Simulation summary

With DFT-HSE06, we obtain for RbAgTe in P4/nmm an E_form of -0.73 eV atom⁻¹. Calculations on NaScBi2O6 in R3 (biaxially strained by +3% in the (0001) plane, cell otherwise fixed) with DFT-r2SCAN yield an avg. NN distance rNN of 2.182 angstrom, a shortest Bi–neighbor distance in the first coordination shell of 2.129 angstrom and a longest Bi bond length in the first coordination shell of 2.436 angstrom. With PET-OMAD-S (machine-learned potential), we obtain for LaRhGa6 in P4/mmm an incompressibility of 81 GPa. With HISS+SOC, we obtain for Sr2ThAg2S5 in C2/m a CBM effective mass of 0.54 m₀. With DFT-PBEsol, we obtain for ZnCdSSe in Cm (biaxially strained by +1% in the (001) plane, cell otherwise fixed) (remark: doubtful) a static εr of 10.3. With MACE-MPA-0 (machine-learned potential), we obtain for GeSiC2 in P-4m2 (+3% (001) biaxial strain) an E_strained − E_unstrained of 19.77 meV atom⁻¹ and an avg. in-plane stress (+ = tension) of 8.840 GPa. With HISS+SOC, we obtain for Ac3H3I2ClBr3 in Cm a computed Eg (direct) of 5.259 eV. Calculations on Al2TeSBr2 in P-1 with HSE06+D3 yield a Γ-point frequency of the computational cell's topmost phonon branch of 493.9 1/cm. With DFT (LDA), we obtain for GaAl3N3As in P3m1 (biaxially strained by -2.4% in the (0001) plane, cell otherwise fixed) an electronic DOS in a window of about ±0.2 eV centered on the Fermi energy of 0.204 states/eV per atom and an avg. in-plane stress (+ = tension) of -8.045 GPa. With r2SCAN+SOC, we obtain for TiGeTe4 in P21212 (remark: doubtful: it includes the strain energy of another functional's geometry) an E_form of -0.29 eV atom⁻¹. With DFT-r2SCAN, we obtain for Mg4IrCu in I422 an electronic DOS in a window of about ±0.2 eV centered on the Fermi energy of 0.198 states/eV per atom, a c-axis Drude plasma frequency of 2.643 eV, a product of resistivity and electron mean free path, averaged over directions of 40.81 10⁻¹⁶ Ω m², a ρλ figure of merit for basal-plane transport of 39.86 10⁻¹⁶ Ω m² and a ρ0 × λ (∥ c) of 42.86 10⁻¹⁶ Ω m². Calculations on Rb3AlGa2Bi3H3 in R3 with DFT-HSE06 yield a directional harmonic mean hole mass ⟨1/mh*⟩⁻¹ of 0.079 m₀ and an alloy formation enthalpy from the P3m1 parent compounds RbGaBiH and RbAlBiH of 1.393 meV atom⁻¹.